{"formula": "Sc3ZnAl2", "sg": "P4/mmm", "xc": "optPBE-vdW", "enthalpy of formation [eV/atom]": -0.45}
{"formula": "corundum-type vanadium trioxide", "sg": "R-3c", "xc": "r2SCAN", "enthalpy of formation [eV/atom]": -2.64, "expt.": "formation enthalpy = -1228 kJ/mol (298 K)"}
{"formula": "Mg2LiInSe4", "sg": "Cm", "xc": "PBEsol", "enthalpy of formation [eV/atom]": -1.01}
{"formula": "MgZn3SSe3", "sg": "Cm", "xc": "LDA", "enthalpy of formation [eV/atom]": -0.79}
{"formula": "SrHfNiAs2", "sg": "I-4m2", "xc": "r2SCAN", "enthalpy of formation [eV/atom]": -0.99}
{"formula": "LaBiAl2O6", "sg": "R3", "xc": "MACE-MPA-0 (machine-learned potential)", "enthalpy of formation [eV/atom]": -2.84}
{"formula": "BaMgS2", "sg": "Pmmn", "xc": "PBEsol", "enthalpy of formation [eV/atom]": -1.81}
{"formula": "Zr3STe5", "sg": "P3m1", "xc": "r2SCAN+rVV10", "enthalpy of formation [eV/atom]": -1.19}
{"formula": "W2Pt", "sg": "I4/mcm", "xc": "N12", "enthalpy of formation [eV/atom]": 0.12}
{"formula": "Ga7As6Bi", "sg": "I-4m2", "xc": "r2SCAN", "enthalpy of formation [eV/atom]": -0.36}
{"formula": "CoGeSi", "sg": "F-43m", "xc": "MACE-MPA-0 (machine-learned potential)", "enthalpy of formation [eV/atom]": -0.29}
{"formula": "InSiS3", "sg": "C2/m", "xc": "HSE06+D3(BJ)", "enthalpy of formation [eV/atom]": -0.75}
{"formula": "MgLuZn", "sg": "P-62m", "xc": "vdW-DF-cx", "enthalpy of formation [eV/atom]": -0.26}
{"formula": "InGaO3", "sg": "Cmc2_1", "xc": "rVV10", "enthalpy of formation [eV/atom]": -1.77}
{"formula": "ScNi4Al", "sg": "Cmmm", "xc": "optB86b-vdW", "enthalpy of formation [eV/atom]": -0.50}
{"formula": "NbTiSi4", "sg": "C2/m", "xc": "HSE06", "enthalpy of formation [eV/atom]": -0.42}
{"formula": "Ru2InSn", "sg": "P4/mmm", "xc": "BEEF-vdW", "enthalpy of formation [eV/atom]": -0.02}
{"formula": "La4PdPtSi6", "sg": "C2", "xc": "MACE-MPA-0 (machine-learned potential)", "enthalpy of formation [eV/atom]": -0.95}
{"formula": "MgZn2Se2Te", "sg": "Imm2", "xc": "TM", "remark": "doubtful: it includes the strain energy of another functional's geometry", "enthalpy of formation [eV/atom]": -0.67}
{"formula": "BaIrPdO6", "sg": "P312", "xc": "MS1", "enthalpy of formation [eV/atom]": -1.22}
{"formula": "In3Ga2As4P", "sg": "R3m", "xc": "r2SCAN", "enthalpy of formation [eV/atom]": -0.39}
{"formula": "La3Au3BiSbPH3", "sg": "R3", "xc": "HSE06", "enthalpy of formation [eV/atom]": -0.83}
{"formula": "In3Al2P2Sb3", "sg": "R3m", "xc": "GAM", "enthalpy of formation [eV/atom]": 0.20}
{"formula": "CsVCl6", "sg": "F-43m", "xc": "MS2", "remark": "doubtful: it includes the strain energy of another functional's geometry", "enthalpy of formation [eV/atom]": -1.38}